Within PBEsol, Al2Si2O7 (P21/c) is found to have a min. optical phonon freq. at Γ (imag. as negative) of 129.2 1/cm.